First-principles data

| Compound | Space group | Case | Theory | Remark | Result |
|---|---|---|---|---|---|
| Bi2Sb4Se6Te3 | - | freestanding sheet, isotropic in-plane strain of -2.4% | DFT (PBE) | - | hole mass (harmonic mean over directions) 0.610 m_e; energy relative to the unstrained cell 8.784 meV/atom; mean in-plane stress, positive in tension -2.035 N/m |
| Al3GaN2As2 | Fmm2 | - | PET-OMAD-S (machine-learned potential) | - | formation energy -0.51 eV per atom |
| CoPtSi4 | R-3m, No. 166 | - | MACE-MPA-0 (machine-learned potential) | - | volume 14.6 Å³ per atom |
| hcp Ni | P63/mmc, No. 194 | biaxial ε∥ = +3%, (0001) plane | PET-OMat-S (machine-learned potential) | without LO-TO splitting | highest zone-center phonon 291 cm⁻¹ |